DFT results

Q: What does HSE06 ΔSCF on r²SCAN+rVV10 geometries give for a surface Ga atom (bonded to 3 O, and to N of the adsorbate; 1.2 Å below the adsorbate-free surface's top heavy atom) beside the adsorbed product of the step O-Zr(NEtMe)3* + H2O → O-Zr(NEtMe)2(OH)* + HNEtMe (earlier: Zr(NEtMe)4 binds at O-H and loses NEtMe as HNEtMe) on a-InGaZnO4 (6.9 OH/nm²) (coverage 0.86 per nm²) (remark: its lab check passed, but had no case like this; one small patch, and a learned potential made the glass; the surface is metastable, as it has a lower form; its calibration, in a metal, may not carry over; the product may have lower forms)?
A: The Ga 2p3/2 binding energy (referenced to the vacuum level of the adsorbate-free surface, calibrated to one measured line) is 1122.19 eV.